Q: What does PBEsol give for Ba5Sn3 in Fmmm?
A: The unit-cell edge length a is 12.55 Å, the unit cell dimension b is 12.55 Å and the length of lattice vector c is 16.90 Å.

Q: What does RPBE give for Nb substituting for Ti in TiFeSb in F-43m (1 in 8) (remark: doubtful: it includes the strain energy of another functional's geometry)?
A: The substitution energy E_sub is 0.17 eV.

Q: What does r2SCAN+rVV10 give for a sheet of Janus SnSSe in P3m1 (1 layer) (remark: doubtful)?
A: The conduction band minimum below the vacuum level is 5.11 eV.

Task: estimate the r2SCAN result for F on the O site (site 3 of 3) in β-gallia (1 in 18).
Answer: unit-cell edge length a 12.32 Å, unit cell dimension b 3.066 Å, length of lattice vector c 5.869 Å, mean dopant–neighbour distance over the 3 closest atoms 2.092 Å and relative change in volume per atom 2.468 %

Task: estimate the PBEsol result for ordered Hg₀.₅Cd₀.₅Te in #115 (remark: doubtful).
Answer: VRH shear modulus G 10.98 GPa, Hill-averaged Young's modulus 30.28 GPa, single-crystal elastic constant C11 59.46 GPa, single-crystal elastic constant C12 28.61 GPa, single-crystal elastic constant C13 37.15 GPa and single-crystal elastic constant C33 50.62 GPa

Q: What does LDA give for the neutral Ge vacancy (site 4 of 5) in ordered Sn₀.₁Si₀.₄Ge₀.₅ in #160 (30-atom cell)?
A: The density of states within about 0.4 eV of the Fermi energy is 0.189 states/eV per atom.

Q: What does PBEsol give for Ta on the Hf site in HfNbS₄ in #164 (1 in 4) (remark: doubtful: it includes the strain energy of another functional's geometry)?
A: The substitution energy E_sub is 1.33 eV.

Q: What does vdW-DF give for Co₃NiSi₈ in #65?
A: The density of states within about 0.4 eV of the Fermi energy is 0.257 states/eV per atom.